Simulation summary

* chromium segregated at the Mo(001)∥TiN(001) coincidence interface, substituting for Mo 3.1 Å from the interface plane, one solute atom per 0.79 nm², matched at 8:9 surface cells, rotated by 45°, TiN strained by -0.7% and -0.7%: DFT-r2SCAN (remark: not checked against measurements; an idealized interface, with no sites tried inside the TiN) ΔE_seg (bulk Mo substitutional reference, negative = exothermic segregation) -0.33 eV
* Ga at the symmetric Σ7 [-111] tilt grain boundary on the (321) plane in bcc Mo, substituting for Mo 2.9 Å from the boundary plane, one solute atom per 0.93 nm²: DFT-r2SCAN (remark: this method missed its lab check) ΔE_seg (bulk Mo substitutional reference, negative = exothermic segregation) -0.12 eV